Computed values

adsorbate-free NiAl(110), ordered monolayer of the carboxylic acid C11H5F17O2 (R-COOH → RCOO* + ½ H2, R = 1H,1H,2H,2H-perfluorodecyl), 3.46 molecules per nm², 2 per cell by optB88-vdW on rev-vdW-DF2 geometries (remark: not checked against measurements) → SAM formation energy per molecule vs the unfunctionalized surface and gas-phase precursor (negative if exothermic) -2.80 eV
splitting of SiCl2OCH3* into CH3O* and SiCl2* on the silicon-terminated (021) face of ZrSi2 (c the shortest axis, b the longest) by optB88-vdW//rev-vdW-DF2 (remark: not checked against measurements) → reaction energy relative to isolated adsorbed species, without coadsorbate interactions -0.10 eV
ordered Hf0.5Zr0.5O2 in Cmmm, #65, Pd_{Hf} by DD-RSH-CAM (remark: a charge may not be stable) → spectral width of the emission at T = 300 K (e⁻ capture, initial q = -1) 0.84 eV
N-precovered Ir(111) (5.8 × 10¹⁴ N cm⁻²): H2* → 2 H*, 1.03 nm² cell by RPBE//rev-vdW-DF2 (remark: not checked against measurements; a stray imaginary mode, so a lower structure may lie near) → reaction energy relative to isolated adsorbed species, without coadsorbate interactions -0.63 eV
the aqueous cleavage of the Si-N bond of Si(NH2)2(OH)-NHSiH3 (a cluster model of silicon nitride) by H3PO4 with H3O⁺, 3 further explicit waters, etchant at 1 mol/L, its parts already together, associative path by ωB97M-V/SMD//B3LYP-D4 (remark: this method missed its lab check; no saddle was found, so a constrained structure stands in for it) → Gibbs free energy change at 25 °C on going from the separated reactants to transition state 4 (breaking of the Si-N bond) -38.5 kJ mol⁻¹
the reactant complex of the gas-phase ligand exchange WH2Br3 + SiH4 → WH3Br2 + SiH3Br, doublet by ωB97M-V//ωB97X-D3(BJ) (remark: not checked against measurements; strong spin-orbit coupling is left out) → 298 K enthalpy referenced to the isolated reactants -14.3 kJ mol⁻¹
inward diffusion of N at the Al-terminated RuAl(100) surface, the most weakly bound atom of an adsorbed layer of 5.6 N atoms/nm² (4 per cell), with the others left on the surface, from its most stable site up to 2.15 Å deep to that 2.15 to 4.3 Å deep by rev-vdW-DF2 (remark: not checked against measurements; metastable, as a structure with another adatom moved lies lower; a lower minimum on the outer side makes the barrier from there higher; not the effective barrier, as the route passes a lower minimum that would trap the atom) → energy of the saddle point relative to the starting site, without zero-point energy 1.53 eV
hydroxylated (0001) surface of α-Al2O3 at a bridging OH coverage of 15.3 nm⁻², band of the bend of OH bonded to two Al and Ru (the lower in wavenumber of 2 such; one mode per cell) at the reacting site after the step Ru(dmbd)(CO)3 → Ru(dmbd)(CO)2* + CO (dmbd = 2,3-dimethylbutadiene), 1.4 nm² cell by r²SCAN+rVV10 (remark: not checked against measurements; the product may have lower forms) → infrared intensity I⊥ (per cell, field perpendicular to the surface plane) 0.0 km/mol
amorphous In-Ga oxide (In:Ga = 2:1), O atom (neighbours Ga at 1.97 Å (which has 4 O), Ga at 2.10 Å (5 O), In at 2.12 Å (6 O), In at 2.23 Å (7 O); 1.89 Å from the defect) at an O vacancy (charge +2; the missing O was bonded to 2 In and 1 Ga; nearest metals Ga at 2.0 Å, In at 2.3 Å, In at 2.5 Å, Ga at 2.7 Å and In at 3.0 Å), 1 eV broadening, energy scale calibrated to ZnO's measured peak by r²SCAN with half a core hole (remark: such values missed their lab check; a learned potential made the glass) → rising-edge energy at 0.25 Mb in the O K-edge absorption spectrum 532.21 eV, centroid energy of the O K-edge absorption spectrum between 528 and 548 eV 538.63 eV, energy of the 1st of 2 peaks in the oxygen K-edge X-ray absorption spectrum 535.2 eV, O K-edge absorption peak energy (2nd of 2 peaks) 540.0 eV
heavily doped Si (Fd-3m) with Zn substituting for 0.781% of the host atoms (3.9×10²⁰ cm⁻³), periodic array of neutral dopants, at the undoped r2SCAN lattice, no spin-orbit coupling by TASK on r²SCAN geometries (remark: not checked against measurements; its carriers are neither clearly free nor bound; the valence band edge is ill-defined) → doping-induced shift of the lowest level of the split valence band edge (minority spin) -0.319 eV, minority-spin spectral weight of the lowest VBM sublevel 32 %, doping-induced shift of the second-lowest level of the split valence band edge (minority spin) 0.260 eV, minority-spin spectral weight of the second-lowest level of the split valence band edge 67 %
In-Ga-O in the amorphous phase (In:Ga at. ratio 1:1), O atom (bonded to 3 Ga; 3.93 Å from the defect) at an O vacancy (charge +2; the missing O was bonded to 1 In and 2 Ga; nearest metals Ga at 2.1 Å, In at 2.3 Å, Ga at 2.4 Å, Ga at 3.0 Å and In at 3.5 Å) by r²SCAN (remark: such values missed their lab check; a learned potential made the glass) → ¹⁷O quadrupole coupling constant (C_Q) 5.57 MHz, EFG asymmetry parameter η 0.48
In-Zn-O in the amorphous phase (In:Zn at. ratio 1:2), Zn atom (bonded to 4 O at 1.89 to 2.08 Å), defect-free, quenched sample 7 by r²SCAN with semicore states (remark: such values missed their lab check; a learned potential made the glass) → zinc-67 quadrupolar coupling C_Q -26.1 MHz